Q: What does r2SCAN give for wurtz-stannite Ag2CdSiS4(010) surface (top layer Ag2S2, then SiS)?
A: The Ag surface-atom displacement along the outward normal, referenced to the slab center is -0.55 Å and the S surface-atom displacement along the outward normal, referenced to the slab center is 0.14 Å.

Task: estimate the r2SCAN with HSE06 band edges result for In_Cd in CdCN2 (cadmium carbodiimide) (#166) (atomic chemical potentials pinned by the products of host decomposition).
Answer: defect formation energy E^f for a mid-gap Fermi level 0.07 eV

Task: estimate the r2SCAN with HSE06 band edges result for N on Se's site in Ag2Ga2Se3S (C2) (site 4c at 0.24 0.24 0.27).
Answer: unpaired electron count at charge 0 1 and unpaired electron count at charge -1 0.00

Task: estimate the r2SCAN+rVV10 result for ordered HgGeAs1.5P0.5(100) surface (#5) (top layer half a layer of As, then HgGe).
Answer: As surface-atom displacement along the outward normal, referenced to the slab center 0.13 Å